[one-shot HSE06 on r2SCAN+rVV10 orbitals and geometries] isolated slab with 8 metal-atom layers built from bulk P21/c Hf0.5Zr0.5O2 in the (-101) orientation, Hf and Zr in alternate planes, with 5 H2O taken up on each face per 35 Å² cell (remark: this method missed its lab check; some molecules are loosely bound and turn easily; sensitive to the arrangement of H; the k-mesh can miss a band edge): ionisation potential from the bulk valence band maximum averaged over the two faces = 7.01 eV
[r2SCAN+rVV10] freestanding HfO2 membrane with (011) faces and 4 cation layers, derived from the polar oIII polymorph (Pca2_1), polar axis c, with 1 × (OH⁻ added on the positive face and H⁺ added on the negative face) per 37 Å² cell (remark: the same calculation in HSE06 missed its lab check; sensitive to the arrangement of H; the k-mesh can miss a band edge): ionisation energy from the bulk band edge (polarisation's positive face) = 7.36 eV, ionization energy from the bulk VBM at the negative polar surface = 6.20 eV
[HSE06 on r2SCAN+rVV10 geometries] free-standing (011) slab of nonpolar orthorhombic (Pbcn) ZrO2 with 3 cation layers, indexed on a 5.0 × 5.6 × 5.2 Å cell, bare (remark: not checked against measurements; the Pbcn crystal isn't quite a minimum; the film left that phase as it relaxed, and what it became depends on the search; the k-mesh can miss a band edge): VBM depth below the mean vacuum level of the two faces = 8.36 eV, depth of the conduction band minimum below the vacuum level, averaged over both faces = 3.08 eV, theoretical energy band gap (counting any surface states) = 5.3 eV
[r2SCAN+rVV10] free-standing TiO2(001) thin film (rutile, P42/mnm, 10 cation layers), 2×2 cell, with 4 × (O replaced by NH) on each face per 84 Å² cell (remark: not checked against measurements; sensitive to the arrangement of H; the k-mesh can miss a band edge): VBM depth below the mean vacuum level of the two faces = 5.69 eV, depth of the conduction band minimum below the vacuum level, averaged over both faces = 3.38 eV, theoretical energy band gap (counting any surface states) = 2.3 eV
[one-shot HSE06 on r2SCAN+rVV10 orbitals and geometries] a free-standing (-201) film of 6 cation layers cut from β (C2/m) Ga2O3, indexed on a 12.2 × 3.0 × 5.8 Å cell, 2×1 cell, with 4 HF taken up on each face per 45 Å² cell (remark: this method missed its lab check; sensitive to the arrangement of H; the k-mesh can miss a band edge): ionisation potential from the bulk valence band maximum averaged over the two faces = 7.67 eV
[one-shot HSE06 on r2SCAN+rVV10 orbitals and geometries] a free-standing (11-20) film of 6 cation layers cut from α (corundum, R-3c) Al2O3, indexed on a 4.8 × 4.8 × 13.0 Å cell, with 5 H2O taken up on each face per 36 Å² cell (remark: not checked against measurements; some molecules are loosely bound and turn easily; sensitive to the arrangement of H; the k-mesh can miss a band edge): VBM depth below the mean vacuum level of the two faces = 7.98 eV, depth of the conduction band minimum below the vacuum level, averaged over both faces = 1.00 eV, theoretical energy band gap (counting any surface states) = 7.0 eV